{"formula": "hydroxylated (101) face of α-cristobalite SiO₂ with 4.9 OH nm⁻² present as single silanols", "case": "band of the Si-O stretch of O bonded to Hf and Si (mixed with the Hf-O stretch of O bonded to Hf and Si; one mode per cell) at the reacting site after the step O-Hf(C5H5)(NMe2)2* → O-HfH(C5H5)(NMe2)* + MeN=CH2 (earlier: HfCp(NMe2)3 binds at O-H and loses NMe2 as HNMe2), cell covering 1.6 square nanometres", "xc": "rev-vdW-DF2", "remark": "not checked against measurements; the product may have lower forms", "per-cell infrared absorption intensity for light polarized normal to the surface [km/mol]": 400}
{"formula": "gas-phase silylation Cu(P(CH3)3)(acac) + Si2H6 → Cu(P(CH3)3)(SiH3) + SiH3OC(CH3)(CHC(CH3)(O))", "case": "acac: acetylacetonate", "xc": "transition-state theory with Eckart tunneling on PW6B95-D3(BJ)//ωB97X-D3(BJ)", "remark": "not checked against measurements", "log₁₀ of the second-order rate constant (cm³ molecule⁻¹ s⁻¹) in the infinite-pressure limit at 100 °C": -24.2, "log₁₀ of the second-order rate constant (cm³ molecule⁻¹ s⁻¹) in the infinite-pressure limit at 200 °C": -22.4, "log₁₀ of the second-order rate constant (cm³ molecule⁻¹ s⁻¹) in the infinite-pressure limit at 300 °C": -21.2, "log₁₀ of the second-order rate constant (cm³ molecule⁻¹ s⁻¹) in the infinite-pressure limit at 400 °C": -20.4}